Computed values

Task: estimate the DFT-r2SCAN result for α-zirconium monosilicide (space group Pnma).
Answer: density of states N(E) averaged over approximately EF ± 0.2 eV 0.241 states/eV per atom

Task: estimate the DFT-PBEsol result for Mg₂STe (space group P3m1).
Answer: bulk modulus 44 GPa

Task: estimate the SOGGA11 result for the Baᵢ⁰ defect in Ba₂Mg₄GaSn₃ (space group P4̄m2) (30-atom cell).
Answer: density of states N(E) averaged over approximately EF ± 0.4 eV 0.229 states/eV per atom

Task: estimate the DFT-r2SCAN result for Au substituting for Zn (site 3 of 3) in YZn12 (space group C2/m) (1 in 24).
Answer: a-axis lattice constant 10.16 Å, lattice constant b 8.822 Å, length of lattice vector c 5.117 Å, avg. dopant–NN distance (10 neighbors) 2.730 Å and change in average atomic volume 1.034 %